Calculated properties

Q: What does r2SCAN+rVV10 give for the 121Sb Mössbauer resonance in AcRb2SbTe4 (P2/m, #10)?
A: The Sb Mössbauer shift δ (w.r.t. InSb) is -7.24 mm/s, the nuclear quadrupole coupling constant of antimony is 1.18 mm/s, the principal EFG component Vzz at the Sb site is -2.70 ×10²¹ V/m² and the (Vxx − Vyy)/Vzz at the Sb site is 0.69.

Task: estimate the r2SCAN+rVV10 result for the 121Sb Mössbauer resonance in ordered Ca4Sb0.5As2.5 (I-4, #82).
Answer: Sb Mössbauer shift δ (w.r.t. InSb) 0.75 mm/s, nuclear quadrupole coupling constant of antimony -2.53 mm/s, principal EFG component Vzz at the Sb site 5.76 ×10²¹ V/m² and (Vxx − Vyy)/Vzz at the Sb site 0.00

Task: estimate the r²SCAN result for the 121Sb Mössbauer resonance in Ni8La2Sb (Amm2, #38).
Answer: Sb Mössbauer shift δ (w.r.t. InSb) 2.33 mm/s, nuclear quadrupole coupling constant of antimony -0.51 mm/s, principal EFG component Vzz at the Sb site 1.17 ×10²¹ V/m² and (Vxx − Vyy)/Vzz at the Sb site 0.41

Q: What does r2SCAN+rVV10 give for the 121Sb Mössbauer resonance in FeSbP2O8 (P21/m, #11)?
A: The Sb Mössbauer shift δ (w.r.t. InSb) is -6.53 mm/s, the nuclear quadrupole coupling constant of antimony is 14.60 mm/s, the principal EFG component Vzz at the Sb site is -33.3 ×10²¹ V/m² and the (Vxx − Vyy)/Vzz at the Sb site is 0.27.

Task: estimate the r2SCAN+rVV10 result for the 121Sb Mössbauer spectrum of Rb2LiGaSb2 (Ibam).
Answer: Sb Mössbauer shift δ (w.r.t. InSb) 0.73 mm/s, nuclear quadrupole coupling constant of antimony 9.59 mm/s, principal EFG component Vzz at the Sb site -21.9 ×10²¹ V/m² and (Vxx − Vyy)/Vzz at the Sb site 0.21

Task: estimate the r²SCAN result for the 121Sb Mössbauer resonance in Ni2NdSb2 (I4/mmm, #139).
Answer: Sb Mössbauer shift δ (w.r.t. InSb) 1.79 mm/s, nuclear quadrupole coupling constant of antimony -9.08 mm/s, principal EFG component Vzz at the Sb site 20.7 ×10²¹ V/m² and (Vxx − Vyy)/Vzz at the Sb site 0.00

Task: estimate the r2SCAN+rVV10 result for the 121Sb Mössbauer resonance in SnSrSb (P4/nmm, #129).
Answer: Sb Mössbauer shift δ (w.r.t. InSb) 0.53 mm/s, nuclear quadrupole coupling constant of antimony -11.41 mm/s, principal EFG component Vzz at the Sb site 26.0 ×10²¹ V/m² and (Vxx − Vyy)/Vzz at the Sb site 0.00

Q: What does r2SCAN+rVV10 give for the 121Sb Mössbauer resonance in BiCuSrSb (P4/nmm, #129)?
A: The Sb Mössbauer shift δ (w.r.t. InSb) is 0.92 mm/s, the nuclear quadrupole coupling constant of antimony is -2.74 mm/s, the principal EFG component Vzz at the Sb site is 6.24 ×10²¹ V/m² and the (Vxx − Vyy)/Vzz at the Sb site is 0.00.

Task: estimate the r2SCAN+rVV10 result for the 121Sb Mössbauer spectrum of Sn2Sb (I4/mmm).
Answer: Sb Mössbauer shift δ (w.r.t. InSb) -2.43 mm/s, nuclear quadrupole coupling constant of antimony 1.66 mm/s, principal EFG component Vzz at the Sb site -3.78 ×10²¹ V/m² and (Vxx − Vyy)/Vzz at the Sb site 0.00

Q: What does r2SCAN+rVV10 give for the 121Sb Mössbauer resonance in BiBa4SbN (I4mm, #107)?
A: The Sb Mössbauer shift δ (w.r.t. InSb) is 1.08 mm/s, the nuclear quadrupole coupling constant of antimony is 1.86 mm/s, the principal EFG component Vzz at the Sb site is -4.24 ×10²¹ V/m² and the (Vxx − Vyy)/Vzz at the Sb site is 0.00.

Task: estimate the r2SCAN+rVV10 result for the 121Sb Mössbauer spectrum of Sr2PdSb (P21/m).
Answer: Sb Mössbauer shift δ (w.r.t. InSb) 1.43 mm/s, nuclear quadrupole coupling constant of antimony 3.25 mm/s, principal EFG component Vzz at the Sb site -7.40 ×10²¹ V/m² and (Vxx − Vyy)/Vzz at the Sb site 0.12

Q: What does r²SCAN give for the 121Sb Mössbauer resonance in ordered Pd2Sb0.5As0.5 (Cmc21, #36)?
A: The Sb Mössbauer shift δ (w.r.t. InSb) is 0.89 mm/s, the nuclear quadrupole coupling constant of antimony is 3.35 mm/s, the principal EFG component Vzz at the Sb site is -7.64 ×10²¹ V/m² and the (Vxx − Vyy)/Vzz at the Sb site is 0.91.